Simulation summary

[PBE+D3(BJ)] MoSSe (P-3m1), sheet, 3 layers (remark: doubtful): ionization potential (IP) = 5.31 eV
[PET-OMAD-S (machine-learned potential)] Hf3CN2 (P-3m1, No. 164), neutral N monovacancy (V_N), 24-atom simulation cell, with respect to the elemental phases: E_form = 3.85 eV
[PBE+D3(BJ)] CdZnSnGeO6 (R3, No. 146), neutral Ge monovacancy (V_Ge), 40-atom simulation cell, with respect to the elemental phases (remark: doubtful: it includes the strain energy of another functional's geometry): E_form = 9.58 eV
[PBEsol] La8O4Se3S5 (P1, No. 1): mean interatomic distance between sulfur and its 4 nearest neighbouring atoms = 2.951 Å
[r2SCAN] hexagonal niobium disilicide (0001) surface, 4.4 Å thick (remark: doubtful: it includes the strain energy of another functional's geometry): γ_surf = 2.24 J/m^2
[r2SCAN] MgZn2O3 (P3m1), H substituting for O (next to 3 Mg and 1 Zn), 1 in 12: substitution energy = 6.11 eV
[HSEsol] CuPt-ordered InGaSb2 (R3m), (11-20) surface, 4.5 Å film: CBM depth below vacuum = 3.72 eV
[LDA] rock-salt SnTe (Fm-3m), (001) surface, 15.7 Å film: ionization potential (IP) = 4.43 eV
[SCAN] LaRuSi (P4/nmm, No. 129), Ru-site Cu (Cu_Ru), 1/8 substitution: N(E) within ~0.4 eV of E_F = 0.573 states/eV per atom
[r2SCAN+D3(BJ)] 3R-MoS2 (R3m), sheet, 3 layers: average electron effective mass = 0.44 m_0
[PBEsol] SnGeSeTe (110) surface (P4mm, No. 99), 8.9 Å thick: mean nearest-neighbour (NN) spacing = 2.707 Å, slab thickness between the outermost nuclei = 5.785 Å, closest atom–atom distance = 2.484 Å
[PBEsol] TiIrSi2 (001) surface (P21/m, No. 11), 6.0 Å thick: γ_surf = 2.20 J/m^2